First-principles data

PtCu4Ga (P-3m1); MACE-MPA-0 (machine-learned potential); cell volume per atom: 13 Å3/atom
CaAg4Bi (F-43m); DFT (PBEsol); cell volume per atom: 21 Å3/atom
Zr4MoGe3 (I4/mcm); r2SCAN+rVV10; cell volume per atom: 18 Å3/atom
Na2AgAuPb2Se4 (P-1); BEEF-vdW; cell volume per atom: 29 Å3/atom
TaRhCoZn (I-4m2); DFT (PBEsol); cell volume per atom: 13 Å3/atom
ordered TiSbTe0.75Se0.25 (C2); PET-MAD-S 1.6 (machine-learned potential); cell volume per atom: 23 Å3/atom
HfNiGa (P-62m); PET-MAD-S 1.6 (machine-learned potential); cell volume per atom: 15 Å3/atom
Mn2CoO6 (C2/m); rVV10 (remark: not the ground state); cell volume per atom: 10 Å3/atom